When Na$_2$O$_4$RbTa (space group I$\bar{4}$2m, No. 121) is calculated with r2SCAN shifted to the HSE06 gap, the photon energy at which the direct absorption coefficient reaches 1 μm⁻¹ is 6.32 eV, the theoretical onset energy in excess of the band gap E$_g$ is 0.75 eV, the photon energy at which the direct absorption coefficient reaches 10 μm⁻¹ is 7.27 eV, the direct absorption coefficient at 589 nm is 0.00 per μm and the photovoltaic efficiency limit of a 0.5 μm film from direct optical transitions is 0.0 %.

When F$_6$InLiSn (space group P$\bar{3}$1c, No. 163) is calculated with r2SCAN shifted to the HSE06 gap, the photon energy at which the direct absorption coefficient reaches 1 μm⁻¹ is 4.76 eV, the theoretical onset energy in excess of the band gap E$_g$ is 0.34 eV, the photon energy at which the direct absorption coefficient reaches 10 μm⁻¹ is 5.02 eV, the direct absorption coefficient at 589 nm is 0.00 per μm and the photovoltaic efficiency limit of a 0.5 μm film from direct optical transitions is 0.0 %.

We ran r2SCAN shifted to the HSE06 gap on Rb3SmV2O8 (space group P-3m1) (remark: 4f levels left out) and found that its photon energy at which the direct absorption coefficient reaches 1 μm⁻¹ is 5.08 eV, its theoretical onset energy in excess of the band gap E$_g$ is 0.11 eV, its photon energy at which the direct absorption coefficient reaches 10 μm⁻¹ is 5.37 eV, its direct absorption coefficient at 589 nm is 0.00 per μm and its photovoltaic efficiency limit of a 0.5 μm film from direct optical transitions is 0.0 %.

We ran r2SCAN+rVV10 shifted to the HSE06 gap on Cl$_2$F$_2$Pu (space group Cmmm, No. 65) and found that its photon energy at which the direct absorption coefficient reaches 1 μm⁻¹ is 3.14 eV, its theoretical onset energy in excess of the band gap E$_g$ is 0.17 eV, its photon energy at which the direct absorption coefficient reaches 10 μm⁻¹ is 4.43 eV, its direct absorption coefficient at 589 nm is 0.00 per μm and its photovoltaic efficiency limit of a 0.5 μm film from direct optical transitions is 2.8 %.